Relaxed structures from a DFT study of these cases:
- bulk polar (Pca21) Hf0.5Zr0.5O2; ordered alloy, stress-free
- bulk hcp Ru; stress-free
- a shorted capacitor of polar (Pca21) Hf0.5Zr0.5O2 (001) between Ru(0001) electrodes; 8 cation planes thick, ordered alloy, hcp Ru strained to fit the film, abrupt single-domain model

They can include metastable forms, forms that only their symmetry keeps from distorting, and reference structures, such as a clean host or a free molecule. Many lattices were held, and may come from another functional. Learned potentials proposed many of the starting structures, and made any amorphous part.

A periodic stack of film and electrode (24 Hf, 96 O, 78 Ru and 24 Zr atoms), relaxed in r2SCAN+rVV10 with its third lattice vector free:
222
Lattice="5.2469 5.0351 0 -5.2423 10.0702 0 -0.7825 -3.1277 33.744" pbc="T T T"
Zr -2.684 7.741 0.045
Hf -0.074 14.983 0.053
O 0.819 1.635 0.638
O -1.767 5.966 0.552
O -1.749 11.012 0.635
O 3.453 5.985 0.669
O 0.839 6.675 0.654
O 0.857 11.626 0.78
O -1.11 3.581 1.007
O 1.491 4.035 1.146
O 1.493 9.016 1.223
O -1.097 8.65 1.285
O -3.758 9.079 1.296
O -1.121 13.621 1.288
Hf 0.275 2.625 2.431
Zr -2.361 5.039 2.451
Zr 2.903 4.983 2.511
Hf 0.291 7.709 2.544
Zr -2.318 10.042 2.542
Hf 0.295 12.7 2.541
O -0.561 5.964 3.116
O -3.205 11.767 3.132
O -0.564 0.936 3.167
O -3.162 6.726 3.186
O 2.043 6.712 3.157
O -0.572 11.02 3.237
O -1.285 3.619 3.645
O 1.321 4.012 3.705
O 3.978 3.627 3.778
O -1.245 8.643 3.787
O -3.893 9.06 3.788
O 1.343 9.091 3.751
Hf -0.061 -0.057 5.041
Zr 2.558 2.641 5.033
Hf -0.055 4.985 4.984
Zr 2.578 7.685 5.012
Zr -2.675 7.692 5.074
Hf -0.051 10.018 5.06
O 0.786 1.666 5.688
O -1.818 5.943 5.653
O 3.416 5.951 5.664
O 0.784 6.707 5.66
O -1.835 10.978 5.677
O 0.795 11.739 5.711
O -1.104 3.608 6.233
O 4.128 3.604 6.292
O 1.485 4.036 6.254
O -1.115 8.646 6.305
O -3.765 9.07 6.306
O 1.496 9.051 6.276
Hf 0.281 2.659 7.537
Zr -2.335 5.003 7.548
Zr 2.904 4.993 7.556
Hf 0.292 7.689 7.554
Zr -2.339 10.033 7.581
Hf 0.286 12.732 7.569
O -0.557 0.935 8.203
O 2.056 1.708 8.179
O -0.552 5.965 8.199
O -3.175 6.74 8.177
O 2.062 6.734 8.176
O -0.552 11.001 8.209
O -1.258 3.611 8.785
O 3.987 3.616 8.813
O 1.341 4.034 8.796
O -1.249 8.642 8.817
O -3.898 9.07 8.823
O 1.347 9.073 8.803
Hf -0.062 -0.051 10.079
Zr 2.561 2.645 10.084
Hf -0.061 4.981 10.068
Zr -2.678 7.685 10.096
Zr 2.568 7.685 10.077
Hf -0.056 10.015 10.08
O 0.768 1.689 10.708
O -1.844 5.925 10.679
O 3.4 5.932 10.688
O 0.773 6.719 10.701
O -1.848 10.959 10.675
O 0.771 11.761 10.699
O -1.122 3.601 11.33
O 4.122 3.601 11.338
O 1.476 4.041 11.33
O -1.123 8.637 11.34
O -3.77 9.078 11.344
O 1.481 9.065 11.331
Hf 0.298 2.657 12.587
Zr -2.333 5.003 12.598
Zr 2.916 4.995 12.595
Hf 0.289 7.676 12.58
Zr -2.327 10.045 12.607
Hf 0.297 12.724 12.59
O 2.109 1.761 13.137
O -3.136 6.79 13.125
O -0.501 10.945 13.15
O -0.518 0.896 13.183
O -0.516 5.907 13.169
O 2.096 6.767 13.159
O -1.241 3.571 13.87
O 4.02 3.606 13.874
O 1.365 4.052 13.876
O -1.227 8.608 13.867
O -3.873 9.088 13.875
O 1.359 9.08 13.86
Hf -0.057 -0.028 15.093
Zr 2.565 2.677 15.114
Hf -0.11 4.944 15.097
Zr -2.701 7.684 15.097
Zr 2.531 7.678 15.088
Hf -0.088 9.989 15.084
O -1.954 5.832 15.506
O -4.537 6.77 15.523
O -1.911 10.9 15.46
O 0.734 1.787 15.555
O 3.368 5.912 15.592
O 0.679 6.743 15.557
O 4.1 3.614 16.414
O 1.413 4.149 16.431
O -1.234 8.61 16.427
O 1.358 9.012 16.416
O -3.835 9.115 16.434
O -1.226 3.532 16.472
Hf 0.359 2.662 17.519
Zr -2.471 5.017 17.525
Hf 0.18 7.527 17.489
Hf -4.958 7.59 17.485
Zr -2.353 10.16 17.505
Zr 2.972 5.044 17.557
O 2.356 2.044 17.71
O -3.073 6.927 17.805
O -0.403 10.767 17.77
O -0.334 0.83 17.853
O -0.595 5.7 17.875
O 2.002 6.766 17.969
Ru 2.793 2.226 19.919
Ru -0.371 10.741 19.947
Ru 0.294 1.004 19.977
Ru -3.599 4.176 20.047
Ru -1.064 5.392 19.999
Ru -3.175 6.931 19.959
Ru -1.557 2.747 20.084
Ru 0.855 3.804 20.1
Ru 1.335 6.581 20.061
Ru -0.758 8.14 20.082
Ru -5.25 8.465 20.082
Ru -2.871 9.547 20.096
Ru 3.213 4.876 20.212
Ru 1.31 2.335 22.109
Ru -0.697 3.892 22.125
Ru -2.695 5.455 22.085
Ru -0.272 6.652 22.14
Ru -4.73 6.986 22.09
Ru 0.108 9.33 22.149
Ru -1.918 10.862 22.08
Ru 0.895 -0.365 22.186
Ru -1.112 1.202 22.195
Ru 3.712 3.449 22.175
Ru 1.711 5.057 22.227
Ru 2.142 7.801 22.164
Ru -2.32 8.144 22.151
Ru -0.011 -1.651 24.281
Ru 0.401 1.094 24.284
Ru 2.799 2.224 24.303
Ru -1.62 2.631 24.311
Ru 0.799 3.77 24.312
Ru -3.633 4.187 24.26
Ru 3.221 4.933 24.319
Ru -1.201 5.355 24.273
Ru 1.209 6.501 24.315
Ru -3.243 6.875 24.265
Ru -0.806 8.051 24.278
Ru -2.835 9.586 24.287
Ru -0.415 10.77 24.259
Ru -1.119 1.172 26.45
Ru -3.119 2.727 26.439
Ru -0.709 3.892 26.437
Ru -2.72 5.44 26.398
Ru -0.311 6.598 26.444
Ru -4.748 7.005 26.436
Ru -2.318 8.154 26.435
Ru 0.083 9.309 26.413
Ru -1.937 10.859 26.418
Ru 0.89 -0.382 26.454
Ru 1.312 2.349 26.494
Ru 3.719 3.486 26.477
Ru 1.713 5.036 26.493
Ru -3.652 4.118 28.477
Ru -3.221 6.907 28.495
Ru -0.367 10.751 28.493
Ru 0.387 1.086 28.551
Ru 2.816 2.241 28.642
Ru -1.636 2.59 28.65
Ru -1.236 5.313 28.575
Ru 1.191 6.504 28.588
Ru -2.867 9.548 28.615
Ru 0 -1.687 28.689
Ru 0.784 3.745 28.676
Ru 3.23 4.937 28.68
Ru -0.8 8.082 28.668
O -4.716 5.494 30.282
Ru -2.715 5.458 30.637
Ru -0.321 6.523 30.636
Ru -1.977 10.831 30.637
Ru 0.874 -0.363 30.712
Ru -3.192 2.76 30.662
Ru 3.648 3.436 30.718
Ru -0.808 3.831 30.66
Ru -2.415 8.151 30.678
Ru -1.214 1.224 30.817
Ru 1.309 2.371 30.812
Ru 1.699 5.054 30.757
Ru -4.764 7.231 31.247
Ru -0.201 8.94 31.244
O 0.306 0.918 32.255
O 0.546 5.734 32.458
O 2.951 0.788 32.626
O -4.943 5.559 32.612
O -2.19 5.633 32.593
Zr 1.811 -0.521 33.7
Hf -0.798 1.891 33.723
Zr 1.741 4.509 33.706
Hf -0.802 6.831 33.707
